[DFT (PBEsol)] D022 TaAl₃ in I4/mmm, As substituting for Al (As_Al) (site 2 of 2), 1 in 27: substitution energy = 1.1 eV
[DFT (r2SCAN)] Si₅C₇ in Pmm2, P substituting for Si (P_Si) (site 4 of 5), 1 in 20: substitution energy = 1.5 eV
[HSE06+D3(BJ)] ZrTe3 in P21/m, S substituting for Te (site 1 of 3), 1 in 24: substitution energy = -0.7 eV
[MACE-MPA-0 (machine-learned potential)] MgHgTe2 in I-42d, As substituting for Te, 1 in 20: substitution energy = 1.0 eV
[OFR2] YRhAl₄Ge₂ in R3̄m, Ni substituting for Rh (Ni_Rh), 1 in 4 (remark: doubtful: it includes the strain energy of another functional's geometry): substitution energy = 0.7 eV
[MS1] La₂PtAl₆Si₄ in R3̄m, Sn substituting for Si (Sn_Si) (site 1 of 2), 1 in 16 (remark: doubtful: it includes the strain energy of another functional's geometry): substitution energy = 0.5 eV
[DFT (r2SCAN)] L10 NiFe in P4/mmm, Cd substituting for Fe, 1 in 16 (remark: doubtful: it includes the strain energy of another functional's geometry): substitution energy = 1.3 eV
[SevenNet-0 (machine-learned potential)] Pt2PdGe in Fmmm, Si substituting for Ge, 1 in 8: substitution energy = -0.6 eV
[rMS-RPBEl] sodalite-type Ca₄Al₆O₁₃, Cu substituting for Al (Cu_Al), 1 in 12 (remark: doubtful: it includes the strain energy of another functional's geometry): substitution energy = 7.6 eV
[DFT (PBEsol)] PbSe2 in I4/mcm, Er substituting for Pb, 1 in 8: substitution energy = -3.2 eV
[DFT (PBEsol)] ScNbCo₄ in F4̄3m, Pt substituting for Co (Pt_Co), 1 in 16: substitution energy = -0.6 eV
[SOGGA11] CaTaAs₂ in R3̄m, Ba substituting for Ca (Ba_Ca), 1 in 7 (remark: doubtful: it includes the strain energy of another functional's geometry): substitution energy = 0.5 eV
[MS-B86bl] Y3AlO6 in Cmc21, Cd substituting for Al, 1 in 4 (remark: doubtful: it includes the strain energy of another functional's geometry): substitution energy = 7.1 eV
[DFT (PBEsol)] La2Rh3AuSb4 in C222, Ca substituting for La, 1 in 6: substitution energy = 1.1 eV
[DFT (PBEsol)] Ta2GaC MAX phase in P63/mmc, Li substituting for Ta, 1 in 16: substitution energy = 1.3 eV
[SevenNet-0 (machine-learned potential)] V₂GaC MAX phase, S substituting for C (S_C), 1 in 8: substitution energy = 0.5 eV